Simulation summary

Formula, Space group, System, Theory, Electron affinity χ [eV], experimental value
chalcopyrite BeSnAs2(110) surface, -, 7.9 Å film, r2SCAN meta-GGA, 4.48, -
trigonal InAl2As3(11-20) surface, "P3m1, No. 156", 4.1 Å film, DFT (PBE), 3.66, -
rhombohedral ordered In0.2Al0.8P0.6As0.4(11-20) surface, "R3m, No. 160", 4.0 Å film, LAK, 3.53, -
wurtzite InN, P63mc, "(11-20) surface, 5.3 Å film", DFT-LDA, 5.13, InN (P63mc): electron affinity = 5.8 eV
MgTe, -, "(10-10) surface slab, about 7 Å thick, with S for the outermost Te", DFT (PBE), 3.99, -
monoclinic ScAl5N6(010) surface, "C2/m, No. 12", 8.8 Å film, r2SCAN meta-GGA, 3.69, -
trigonal Al2NP(11-20) surface, "P3m1, No. 156", 6.9 Å film, HSE06 hybrid DFT, 3.34, -
orthorhombic Bi2Se3(001) surface, "Pnma, No. 62", 17.1 Å film, HSE06@PBE, 4.15, -
rhombohedral InAlCTe(11-20) surface, "R3m, No. 160", 5.8 Å film, HSE06@PBE, 4.15, -
rock-salt LiCl, Fm-3m, "(110) surface, 7.2 Å film", r2SCAN meta-GGA, 1.17, -
monoclinic Al2GeSiO7(010) surface, "Cm, No. 8", 3.9 Å film, r2SCAN meta-GGA, 4.11, -
trigonal ordered In0.5Ga0.25Al0.25N(11-20) surface, "P3m1, No. 156", 8.4 Å film, DFT (PBE), 4.60, -
Ta2O5, Cmmm, "(010) surface, 12.9 Å film", DFT (PBEsol), 4.66, Ta2O5 (phase not stated): electron affinity = 3.3 eV
orthorhombic GeSc2Se2Te2(100) surface, "Imm2, No. 44", 8.5 Å film, HSE06 hybrid DFT, 3.77, -
trigonal ordered Ga0.5Al0.5As(11-20) surface, "P3m1, No. 156", 4.0 Å film, DFT (PBE), 3.70, -
trigonal Li2ZrN2(10-11) surface, "P-3m1, No. 164", 10.0 Å film, revPBE, 2.02, -